MACE-MPA-0 (machine-learned potential) run on Mg2Zn [C2/c], (001) surface, 7.5 Å film finished: surface energy γ = 0.55 J m⁻²
PET-MAD-S 1.6 (machine-learned potential) run on niobium(V) oxide (Nb2O5) [Pmmn], (010) face, t_film = 12.9 Å finished: surface energy γ = 0.77 J m⁻²
PBEsol run on SrCuNiAs2 [I-4m2], (100) surface, 6.2 Å film finished: surface energy γ = 1.04 J m⁻²
PBEsol run on ruthenium diselenide (RuSe2) [Pnnm], (100) face, t_film = 12.3 Å (remark: doubtful: it includes the strain energy of another functional's geometry) finished: surface energy γ = 1.74 J m⁻²
r2SCAN run on gallium selenide (GaSe) [P63/mmc], (11-20) face, t_film = 9.6 Å (remark: doubtful: it includes the strain energy of another functional's geometry) finished: surface energy γ = 0.40 J m⁻²
r2SCAN+rVV10 run on (100)-oriented TiGeO4 surface [Cmmm], t_film = 12.8 Å finished: surface energy γ = 0.98 J m⁻²
MACE-MPA-0 (machine-learned potential) run on AgGaO2 [P3m1], (11-20) surface, 6.4 Å film (remark: doubtful: the cells may differ in a second way, such as a distortion that only some of them made, so their differences needn't come from the stated change) finished: surface energy γ = 0.10 J m⁻²
EAM (force field) run on TaW2Mo [C2/c], (001) surface, 6.8 Å film finished: surface energy γ = 2.33 J m⁻²
r2SCAN run on hafnium titanate (HfTiO4) [Pc], (010) face, t_film = 4.9 Å (remark: doubtful: it includes the strain energy of another functional's geometry) finished: surface energy γ = 0.89 J m⁻²
PBE run on (100)-oriented ScYN2 surface [P4/nmm], t_film = 6.7 Å finished: surface energy γ = 2.02 J m⁻²
MACE-MPA-0+D3(BJ) (machine-learned potential) run on (110)-oriented Zn4MgO5 surface [I4/mmm], t_film = 4.3 Å finished: surface energy γ = 1.04 J m⁻²
PBE run on (110)-oriented L10 MnNi surface, t_film = 12.3 Å finished: surface energy γ = 1.74 J m⁻²
PBEsol run on (11-20)-oriented Ga2NP surface [P3m1], t_film = 5.3 Å finished: surface energy γ = 0.68 J m⁻²
r2SCAN run on (010)-oriented Mo2WTa surface [Cmm2], t_film = 4.6 Å finished: surface energy γ = 2.98 J m⁻²
r2SCAN run on (11-20)-oriented W2GeSi surface [P-6m2], t_film = 9.4 Å finished: surface energy γ = 2.27 J m⁻²
PBEsol run on W3Ge2Si4 [Fmm2], (010) surface, 20.6 Å film finished: surface energy γ = 2.18 J m⁻²
vdW-DF-cx run on (11-20)-oriented GaInTe2 surface [R-3m], t_film = 6.4 Å finished: surface energy γ = 0.49 J m⁻²
PET-OMat-S (machine-learned potential) run on WN [P63mc], (10-10) surface, 10.1 Å film finished: surface energy γ = 0.93 J m⁻²
vdW-DF2 run on (100)-oriented NiTiSi2 surface [Pmn21], t_film = 5.7 Å (remark: doubtful: it includes the strain energy of another functional's geometry) finished: surface energy γ = 1.00 J m⁻²
r2SCAN run on (010)-oriented Zn2Hg2CdTe5 surface [Imm2], t_film = 4.5 Å finished: surface energy γ = 0.19 J m⁻²
PBE run on (11-20)-oriented rhombohedral antimony surface, t_film = 4.4 Å finished: surface energy γ = 0.24 J m⁻²
rVV10 run on InAl2P3 [I-4m2], (100) surface, 7.9 Å film (remark: doubtful: it includes the strain energy of another functional's geometry) finished: surface energy γ = 0.97 J m⁻²
WC run on (100)-oriented ZrCo2Si2 surface [I4/mmm], t_film = 3.7 Å (remark: doubtful: it includes the strain energy of another functional's geometry) finished: surface energy γ = 2.78 J m⁻²
PET-MAD-S 1.6 (machine-learned potential) run on B2NP [R3m], (11-20) surface, 7.3 Å film finished: surface energy γ = 0.61 J m⁻²
PBEsol run on (010)-oriented FeCo surface [Cmmm], t_film = 6.0 Å finished: surface energy γ = 2.62 J m⁻²
PET-OMat-S (machine-learned potential) run on (001)-oriented body-centered cubic strontium surface, t_film = 7.0 Å finished: surface energy γ = 0.30 J m⁻²
PBE run on (10-10)-oriented In3Ni2 surface [P-3m1], t_film = 3.8 Å finished: surface energy γ = 1.10 J m⁻²
RPBE run on (110)-oriented zinc-blende gallium bismuthide surface, t_film = 11.2 Å (remark: doubtful: it includes the strain energy of another functional's geometry) finished: surface energy γ = 0.22 J m⁻²
MACE-MPA-0 (machine-learned potential) run on (111)-oriented fluorite-type nickel disilicide surface, t_film = 15.6 Å finished: surface energy γ = 1.14 J m⁻²
r2SCAN run on (110)-oriented Pb5Se4Te surface [C2/m], t_film = 8.2 Å (remark: doubtful: it includes the strain energy of another functional's geometry) finished: surface energy γ = 0.40 J m⁻²
PBE+D3 run on LaCuSb2 [P4/nmm], (100) surface, 4.3 Å film (remark: doubtful: it includes the strain energy of another functional's geometry) finished: surface energy γ = 1.02 J m⁻²
SevenNet-l3i5 (machine-learned potential) run on iron palladium (FePd) [R-3m], (11-20) face, t_film = 8.0 Å finished: surface energy γ = 1.47 J m⁻²